Calculated properties

When C2K2Pt (space group P-3m1, trigonal) (shear strain of +3.6% between the [11-20] and [1-100] directions) is calculated with DFT-PBE, the lowest optical phonon at the zone centre (negative if imaginary) is 51.77 cm⁻¹.
We ran DFT-PBE on AlGaNSb (space group Pmc21, orthorhombic) and found that its volume is 18.8 Å³/atom.